Computed values

Crystal & Symmetry & Theory & Remark & Result \\
\hline
ordered AgGaTe$_{0.5}$S$_{1.5}$ & C2 & r2SCAN + spin-orbit coupling & - & 900 K intrinsic carrier concentration 1.7e+16 per cm³ \\
lisiguangite (BiCuPtS$_{3}$) & - & HSE06 + spin-orbit coupling & - & 600 K intrinsic carrier concentration 1.3e+16 per cm³; 900 K intrinsic carrier concentration 7.1e+17 per cm³ \\
tetragonal BaZn$_{2}$As$_{2}$ & - & HSE06 + spin-orbit coupling & - & 300 K intrinsic carrier concentration 2.7e+16 per cm³; 600 K intrinsic carrier concentration 1.2e+18 per cm³; 900 K intrinsic carrier concentration 5.7e+18 per cm³ \\
Bi$_{2}$Sb$_{2}$S$_{3}$ & R$\bar{3}$m & r2SCAN + spin-orbit coupling & The undoped crystal's own electrons and holes change the coefficient by 10 μV/K or more up to 10¹⁸ per cm³ at 300 K, up to 10²⁰ at 600 K and up to 10²⁰ at 900 K, and the second set's often at heavier doping and lower temperature too. Those values, of which some even have their sign reversed, hang on the gap, and on giving electrons and holes the same relaxation time. r2SCAN usually makes a gap too narrow. HSE06 gives these bands a gap of 0.20 eV & 300 K intrinsic carrier concentration 4.8e+17 per cm³; 600 K intrinsic carrier concentration 1.1e+19 per cm³; 900 K intrinsic carrier concentration 4.8e+19 per cm³ \\
wurtzite-stannite Cu$_{2}$CdGeS$_{4}$ & Pmn2$_{1}$ & r2SCAN + spin-orbit coupling & The undoped crystal's own electrons and holes change the coefficient by 10 μV/K or more up to 10¹⁹ per cm³ at 900 K, and the second set's often at heavier doping and lower temperature too. Those values hang on the gap, and on giving electrons and holes the same relaxation time. r2SCAN usually makes a gap too narrow. HSE06 gives these bands a gap of 1.67 eV & 600 K intrinsic carrier concentration 1.1e+16 per cm³; 900 K intrinsic carrier concentration 3.4e+17 per cm³ \\
Cu$_{2}$ZnGeTe$_{2}$S$_{2}$ & C2 & HSE06 + spin-orbit coupling & - & 600 K intrinsic carrier concentration 4.2e+15 per cm³; 900 K intrinsic carrier concentration 2.1e+17 per cm³ \\
Pb$_{2}$AuI$_{7}$ & P$\bar{1}$ & HSE06 + spin-orbit coupling & - & 600 K intrinsic carrier concentration 1.5e+15 per cm³; 900 K intrinsic carrier concentration 1.7e+17 per cm³ \\
Pt$_{5}$TlAs & P4/mmm & HSE06 + spin-orbit coupling & - & 300 K intrinsic carrier concentration 1.2e+21 per cm³; 600 K intrinsic carrier concentration 1.2e+21 per cm³; 900 K intrinsic carrier concentration 1.2e+21 per cm³ \\
Ag$_{2}$VO$_{2}$(PO$_{4}$) & C2/m & r2SCAN + spin-orbit coupling & The holes are so heavy that they may hop rather than move in bands, which the calculation assumes & 900 K intrinsic carrier concentration 9.5e+15 per cm³ \\
K2PdC2 & P-3m1 & r2SCAN + spin-orbit coupling & - & 900 K intrinsic carrier concentration 3.1e+16 per cm³ \\
Nb$_{2}$Co$_{2}$InSb & I$\bar{4}$2d & r2SCAN + spin-orbit coupling & The undoped crystal's own electrons and holes change the coefficient by 10 μV/K or more up to 10¹⁹ per cm³ at 900 K, and the second set's often at heavier doping and lower temperature too. Those values hang on the gap, and on giving electrons and holes the same relaxation time. HSE06 gives these bands a gap of 0.89 eV & 600 K intrinsic carrier concentration 6.7e+16 per cm³; 900 K intrinsic carrier concentration 2.1e+18 per cm³ \\
AgCuCdSiTe4 & I-4 & r2SCAN + spin-orbit coupling & The undoped crystal's own electrons and holes change the coefficient by 10 μV/K or more up to 10¹⁸ per cm³ at 600 K and up to 10¹⁹ at 900 K, and the second set's often at heavier doping and lower temperature too. Those values, of which some even have their sign reversed, hang on the gap, and on giving electrons and holes the same relaxation time. r2SCAN usually makes a gap too narrow. HSE06 gives these bands a gap of 0.96 eV & 300 K intrinsic carrier concentration 1.8e+14 per cm³; 600 K intrinsic carrier concentration 1.1e+17 per cm³; 900 K intrinsic carrier concentration 1.4e+18 per cm³ \\